First-principles data

PET-OMat-S (machine-learned potential) run on MoWO6 (P4mm) (remark: doubtful: the cell and its end members may not have kept one structure) finished: WO3–MoO3 mixing energy (P4/nmm endmembers as reference) = 8.452 meV/atom